First-principles data

Calculations on AuTe2I (Pmma) (-2% biaxial strain in the (001) plane) with SevenNet-l3i5 (machine-learned potential) yield a strain energy of 2.180 meV atom⁻¹ and an average in-plane normal stress (+ tensile, − compressive) of -0.525 GPa.
Calculations on SnGe (Pmm2) (-3% uniaxial strain along [010], other dimensions held) with PBE yield a strain energy of 8.024 meV atom⁻¹ and a uniaxial stress (+ tensile, − compressive) of -2.812 GPa.
With CHGNet 0.3.0 (machine-learned potential), we obtain for a 2D slab of arsenic telluride (As2Te3) (+1.6% biaxial strain in its plane) a strain energy of 0.523 meV atom⁻¹ and an avg. in-plane σ2D (tension > 0) of 0.113 N/m.
Calculations on a 2D slab of Zr2Se3S3 (+1% biaxial strain in its plane) with PET-MAD-S 1.6 (machine-learned potential) yield a strain energy of 1.611 meV atom⁻¹ and an avg. in-plane σ2D (tension > 0) of 1.013 N/m.
Calculations on Ba2Cu2PSb (P-6m2) (+2% biaxial strain in the (0001) plane) with PET-OMAD-S (machine-learned potential) yield a strain energy of 6.286 meV atom⁻¹ and an average in-plane normal stress (+ tensile, − compressive) of 2.052 GPa.
With EAM (force field), we obtain for Ta2WCo9 (R3m) (+1.5% uniaxial strain along [11-20], other dimensions held) a strain energy of 2.285 meV atom⁻¹ and a uniaxial stress (+ tensile, − compressive) of 3.884 GPa.
Calculations on Ga3NO3 (P6_3/m) (+1.2% biaxial strain in the (10-10) plane) with PBEsol yield a strain energy of 2.296 meV atom⁻¹ and an average in-plane normal stress (+ tensile, − compressive) of 2.469 GPa.
Calculations on W2MoC3 (P-6m2) (+2% uniaxial strain along [11-20]) with PET-OMat-S (machine-learned potential) yield a strain energy of 7.121 meV atom⁻¹ and a uniaxial stress (+ tensile, − compressive) of 10.89 GPa.
With CHGNet 0.3.0 (machine-learned potential), we obtain for Ta4MnS8 (P6_3/mmc) (+2.4% biaxial strain in the (0001) plane, other dimensions held) a strain energy of 10.82 meV atom⁻¹ and an average in-plane normal stress (+ tensile, − compressive) of 3.566 GPa.
With Tersoff (force field), we obtain for Ge5Si3 (P3m1) (+1% uniaxial strain along [11-20]) a strain energy of 0.976 meV atom⁻¹ and a uniaxial stress (+ tensile, − compressive) of 1.449 GPa.
Calculations on spinel CdIn2O4 (Fd-3m) (+0.75% biaxial strain in the (001) plane) with PBEsol yield a strain energy of 0.457 meV atom⁻¹ and an average in-plane normal stress (+ tensile, − compressive) of 1.004 GPa.
With PBEsol, we obtain for Mg2InGa3O8 (R-3m) (-1.6% biaxial strain in the (0001) plane) a strain energy of 6.252 meV atom⁻¹ and an average in-plane normal stress (+ tensile, − compressive) of -5.482 GPa.
With LDA, we obtain for tungsten disulfide (WS2) (P6_3/mmc) (-2% biaxial strain in the (0001) plane) a strain energy of 14.50 meV atom⁻¹ and an average in-plane normal stress (+ tensile, − compressive) of -6.836 GPa.
With PET-OMAD-S (machine-learned potential), we obtain for MgZn4S5 (R3m) (-1.5% biaxial strain in the (0001) plane) a strain energy of 3.935 meV atom⁻¹ and an average in-plane normal stress (+ tensile, − compressive) of -2.173 GPa.
Calculations on a 2D slab of Ga3TeSeS (+3% biaxial strain in its plane) with PET-OMat-S (machine-learned potential) yield a strain energy of 13.94 meV atom⁻¹ and an avg. in-plane σ2D (tension > 0) of 2.158 N/m.
With SevenNet-0 (machine-learned potential), we obtain for magnetite (Fe3O4) (Fd-3m) (+1.2% biaxial strain in the (001) plane) (remark: not the ground state) a strain energy of 1.223 meV atom⁻¹ and an average in-plane normal stress (+ tensile, − compressive) of 1.468 GPa.
With PET-MAD-S 1.6 (machine-learned potential), we obtain for AuInO3 (C2/c) (-1% biaxial strain in the (010) plane) a strain energy of 1.689 meV atom⁻¹ and an average in-plane normal stress (+ tensile, − compressive) of -2.117 GPa.
With PBE, we obtain for beta-beryllium oxide (-1% biaxial strain in the (001) plane) a strain energy of 1.884 meV atom⁻¹ and an average in-plane normal stress (+ tensile, − compressive) of -4.138 GPa.
With MACE-MPA-0 (machine-learned potential), we obtain for EuGe2-type calcium disilicide (P-3m1) (-0.75% biaxial strain in the (11-20) plane) a strain energy of 0.873 meV atom⁻¹ and an average in-plane normal stress (+ tensile, − compressive) of -0.890 GPa.
Calculations on CuAu-ordered GaAlAs2 (P-4m2) (+1% biaxial strain in the (001) plane) with SCAN yield a strain energy of 1.746 meV atom⁻¹ and an average in-plane normal stress (+ tensile, − compressive) of 1.173 GPa.
With PET-OMAD-S (machine-learned potential), we obtain for Al7Ga2P3As6 (Cm) (-4.5% uniaxial strain along [100], other dimensions held) a strain energy of 19.08 meV atom⁻¹ and a uniaxial stress (+ tensile, − compressive) of -6.305 GPa.
With PBE, we obtain for Sr2TiHfO6 (Amm2) (-2% biaxial strain in the (001) plane) a strain energy of 11.05 meV atom⁻¹ and an average in-plane normal stress (+ tensile, − compressive) of -6.543 GPa.
Calculations on zincblende gallium antimonide (+2.4% biaxial strain in the (110) plane) with MACE-MPA-0+D3(BJ) (machine-learned potential) yield a strain energy of 10.79 meV atom⁻¹ and an average in-plane normal stress (+ tensile, − compressive) of 2.452 GPa.
Calculations on lanthanum copper oxyselenide (LaCuOSe) (P4/nmm) (+2% biaxial strain in the (001) plane) with LDA yield a strain energy of 6.252 meV atom⁻¹.